With r2SCAN, we obtain for GaLiZn₃(010) surface in P2₁/m, #11 a surface energy of 0.76 J/m2.